Computed values

A C-for-Al substitution next to a Zr-for-Al substitution in sapphire (Al2O3) was studied in PBE0 (remark: C_Al–Zr_Al(-2) has rearranged away from the named sites; the host may rearrange around C_Al–Zr_Al(-2); the host may rearrange around C_Al(-3)), where its binding energy (positive = bound) for C_Al^3- + Zr_Al^+ -> (C_Al-Zr_Al)^2- equals 2.65 eV.